Computed values

formula, symmetry, theory, result
BaLuCuFeO5, P4mm, r2SCAN+U, net magnetic moment μ 0.00 μB/atom
Y2Cu3AuGa4, P-4m2, DFT-r2SCAN, ε2 at 0.5 eV excluding the intraband (Drude) term 44; ε2 at 0.75 eV excluding the intraband (Drude) term 37; ε2 at 1 eV excluding the intraband (Drude) term 28; ε2 at 1.25 eV excluding the intraband (Drude) term 21; ε2 at 1.5 eV excluding the intraband (Drude) term 19; ε2 at 2 eV excluding the intraband (Drude) term 10
Ce5Nb2O12, C2/m, r2SCAN+U, CBM effective mass 4.50 mₑ
Cs3Hg2F7, I4/mmm, DFT-HSE06, theoretical bandgap 3.09 eV
Sr2PdCuIn4, Amm2, DFT-r2SCAN, ωp 4.21 eV; √⟨v_F²⟩ 6.51 ×10⁵ m/s; product of resistivity and mean free path 19.5 ×10⁻¹⁶ Ω m²; lowest Drude plasma frequency 3.79 eV; max. plasma freq. 4.45 eV; resistivity × MFP along the best axis 17.3 ×10⁻¹⁶ Ω m²
Mg6RhZn, I4/mmm, DFT-r2SCAN, per-atom electron population of the occupied Rh(4d) states 9.0; centroid of the occupied Rh 4d PDOS (EF = 0) -2.20 eV; per-atom electron population of the occupied Zn(3d) states 10; centroid of the occupied Zn 3d PDOS (EF = 0) -7.78 eV
RuPdGaAl, Pmmm, DFT-r2SCAN, per-atom electron population of the occupied Ga(4p) states 2.1; centroid of the occupied Ga 4p PDOS (EF = 0) -4.71 eV; per-atom electron population of the occupied Al(3p) states 2.0; centroid of the occupied Al 3p PDOS (EF = 0) -4.75 eV
RhTiF6, P-1, r2SCAN+U, C24 -14.4 GPa; C25 11.4 GPa; C26 -2.6 GPa; C34 10.7 GPa; C35 -7.2 GPa; C36 -4.6 GPa
BiTeAt, P3m1, r2SCAN+rVV10, per-atom electron population of the occupied Bi(6s) states 2.0; VBM-referenced center of mass of the occupied Bi 6s partial DOS -10.54 eV; per-atom electron population of the occupied Bi(6p) states 2.6; per-atom electron population of the occupied Te(5s) states 1.9; VBM-referenced center of mass of the occupied Te 5s partial DOS -10.42 eV; per-atom electron population of the occupied Te(5p) states 4.3
Y2Pt3InSi4, P-4m2, DFT-r2SCAN, DOS at the Fermi level (SOC included) 0.27 per eV per atom
Pt5TlSi, P4/mmm, DFT-r2SCAN, R(450 nm) 59 %; R(550 nm) 59 %; R(633 nm) 59 %; R(650 nm) 59 %
Fr3Al2As3, P2_1/m, r2SCAN+rVV10, Al–As nearest-neighbor distance 2.45 angstrom; Fr–As nearest-neighbor distance 3.59 angstrom
GeVO2, C2/m, r2SCAN+U, C44 51.3 GPa; C55 44.8 GPa; C66 49.7 GPa; C15 3.0 GPa; C25 -7.7 GPa; C35 -3.8 GPa
Pd4AuAl, C2/m, DFT-r2SCAN, formation energy per atom -0.44 eV per atom
HfTa2P, Cmcm, DFT-r2SCAN, density of electronic states at εF 0.39 per eV per atom
MnTi2Te6, C2/m, r2SCAN+rVV10, average Mn Bader charge 0.87 e; average Ti Bader charge 1.49 e; average Te Bader charge -0.64 e